Computed values

Q: What does r²SCAN give for ordered BeTe₀.₅Se₀.₅ in #122 (remark: without LO-TO splitting)?
A: The highest optical phonon frequency at Γ is 569 cm-1.

Q: What does r²SCAN give for Hf3PtN in Pnma?
A: The formation energy is -1.32 eV/atom.

Q: What does r2SCAN+D4 give for Sb₈Se₃ in #166?
A: The energy width of the hyperbolic regime is 0.00 eV, the chroma C* is 3, the perceptual lightness L* is 84, the red–green coordinate a* is -2, the b* color value (+ yellow, − blue) is -1 and the solar absorptance α_s (flat surface) is 42 %.

Task: estimate the r²SCAN result for tetragonal NbO₅P.
Answer: calculated density 4.00 g/cm3 and E_coh 6.12 eV/atom

Q: What does r2SCAN+rVV10 give for AgGeInSe₄ in #82?
A: The magnetization M is 0.00 Bohr magnetons per atom.

Q: What does r²SCAN give for InMgY in #189?
A: The bulk modulus K is 58 GPa.

Task: estimate the r²SCAN result for NaAg3HfTe4 in P-43m.
Answer: lattice thermal conductivity along the a axis at 300 K from the Boltzmann transport equation with r2SCAN 0.81 W m⁻¹ K⁻¹, b-axis lattice thermal conductivity at 300 K from the Boltzmann transport equation with r2SCAN 0.81 W m⁻¹ K⁻¹, κ_L along c at 300 K (r2SCAN-BTE) 0.81 W m⁻¹ K⁻¹, phonon MFP at 50% of cumulative κ_L at 300 K from the Boltzmann transport equation with r2SCAN 18.7 nm, average lattice thermal conductivity κ_L at 300 K without isotope scattering (Boltzmann transport equation, r2SCAN) 0.82 W m⁻¹ K⁻¹ and proportion of heat-carrying phonon scattering due to four-phonon interactions in an r2SCAN BTE calculation at 300 K 25.5 %

Q: What does AMSET without the carriers' screening of phonons (r2SCAN's bands fitted to HSE06's, with spin-orbit coupling) give for RuSeTe in #198?
A: The hole mobility at 600 K (AMSET) is 17 cm2/V·s, the peak thermoelectric power factor (PF) for holes calculated with AMSET at 600 K is 45.2 μW/(cm K²), the AMSET thermopower at 600 K for 10¹⁹ cm⁻³ hole doping is 565 μV/K, the peak p-type ZT at 600 K with an assumed lattice thermal conductivity is 1.48, the second-best-axis μ_p at 600 K computed with AMSET is 17 cm2/V·s and the hole POP scattering rate at 600 K (undoped crystal) is 46.5 per ps.

Q: What does vdW-DF-cx give for RbTe in #194?
A: The magnetization M is 0.00 Bohr magnetons per atom.

Q: What does r2SCAN+U give for a monoclinic FeO₄P(010) slab in #14?
A: The surface formation energy is 0.82 J/m2.

Task: estimate the HSE06 result for Be₂GeO₇Y₂ in #113.
Answer: computed direct gap E_g^dir 6.44 eV

Task: estimate the r2SCAN, harmonic result for Na₃O₃₁Ta₁₂ in #6.
Answer: lowest optical phonon frequency ω_opt(Γ) in r2SCAN (< 0 if imaginary) -41 cm-1, highest zone-centre mode frequency from r²SCAN, neglecting LO–TO splitting 947 cm-1, r2SCAN minimum phonon frequency ω_min over cell-doubling modes (< 0 if imaginary) -176 cm-1, r2SCAN most negative phonon frequency (0 if no imaginary modes) -176 cm-1 and highest frequency in the r²SCAN phonon dispersion 1000 cm-1

Q: What does r²SCAN give for BCV₂ in #63?
A: The formation energy is -0.72 eV/atom.

Q: What does HSE06, of the electrons alone, at long wavelengths give for As₃O₈Tl in #15?
A: The optical birefringence is 0.038 and the RI is 1.767.

Q: What does r²SCAN give for Y2W2O7 in R3m?
A: The formation energy is -2.84 eV/atom.

Q: What does DD-r2SCANH with spin-orbit coupling give for Ba₃La₄O₉ in #146?
A: The computed bandgap energy is 5.25 eV.

Task: estimate the r2SCAN+rVV10 result for Mg₃Se₂Te in #9.
Answer: r2SCAN-BTE phonon thermal conductivity at 300 K, maximised over all directions 10.27 W m⁻¹ K⁻¹

Task: estimate the r²SCAN result for a Ce₂CoSi₂(113̄) slab in #12.
Answer: surface formation energy 1.09 J/m2

Q: What does LDA give for AlCHf₂ MAX phase?
A: The calculated density is 10.34 g/cm3, the decomposition energy (negative if stable) is 10 meV atom⁻¹ and the total density of states (TDOS) at E_F is 0.27 per eV per atom.
As measured, it has a density of 9.94 g/cm³ (theoretical density from lattice parameters).

Task: estimate the r2SCAN+rVV10 result for spinel GeMg₂O₄.
Answer: calculated density 4.41 g/cm3, decomposition energy (negative if stable) -21 meV atom⁻¹ and E_coh 5.35 eV/atom
In the lab, GeMg2O4 (Fd-3m) shows a density of 4.389 g/cm³ (spinel, single crystal, 298 K).

Task: estimate the r2SCAN+rVV10 result for Cu₂Si₂Y in #139.
Answer: calculated density 5.85 g/cm3, decomposition energy (negative if stable) -103 meV atom⁻¹, E_coh 5.09 eV/atom and total density of states (TDOS) at E_F 0.23 per eV per atom

Task: estimate the r²SCAN result for an AlGe₅LuMn₆(101̄0) slab in #187.
Answer: surface formation energy 1.33 J/m2

Task: estimate the r²SCAN result for BaHg in #221.
Answer: modulus of rigidity 15 GPa and modulus of elasticity in tension 38 GPa

Q: What does derived from Eliashberg theory (on r2SCAN's linear response, with PBEsol's spin-orbit correction) give for SnP in I4mm?
A: The depairing critical current density in the clean limit is 1.18 MA/cm².

Task: estimate the r²SCAN result for Co₂Hf₂Si₃Ti in #63.
Answer: modulus of rigidity 109 GPa and modulus of elasticity in tension 270 GPa

Q: What does HSE06 give for tetragonal MoO₄Sr?
A: The computed direct gap E_g^dir is 5.25 eV and the computed E_g (with SOC) is 5.24 eV.

Q: What does r2SCAN+rVV10 give for CuTe₂Y in #10?
A: The lattice thermal conductivity along the a axis at 300 K from the Boltzmann transport equation with r2SCAN is 1.53 W m⁻¹ K⁻¹, the b-axis lattice thermal conductivity at 300 K from the Boltzmann transport equation with r2SCAN is 3.00 W m⁻¹ K⁻¹, the κ_L along c at 300 K (r2SCAN-BTE) is 2.14 W m⁻¹ K⁻¹, the phonon MFP at 50% of cumulative κ_L at 300 K from the Boltzmann transport equation with r2SCAN is 43.1 nm, the average lattice thermal conductivity κ_L at 300 K without isotope scattering (Boltzmann transport equation, r2SCAN) is 2.23 W m⁻¹ K⁻¹ and the proportion of heat-carrying phonon scattering due to four-phonon interactions in an r2SCAN BTE calculation at 300 K is 18.6 %.

Task: estimate the HSE06 result for Hf₃O₈Sn in #1.
Answer: volume per atom 11.6 Å³ per atom

Q: What does r²SCAN give for Hf4SnC3 in P63/mmc?
A: The magnetization M is 0.00 Bohr magnetons per atom.

Q: What does r²SCAN give for the (100) surface of NaPaO3 in Pm-3m (remark: may be polar)?
A: The surface formation energy is 1.44 J/m2.

Task: estimate the r2SCAN+rVV10, from the Fermi surface result for Co₂ZnZr₂ in #127.
Answer: mean plasma energy ħω_p 2.61 eV

Task: estimate the r²SCAN result for Al₂MgN₄Si in #31.
Answer: ion-clamped dielectric constant 4.14, frequency of the softest optical mode at the Brillouin-zone center 230 cm-1 and maximum zone-center phonon frequency with LO-TO splitting 985 cm-1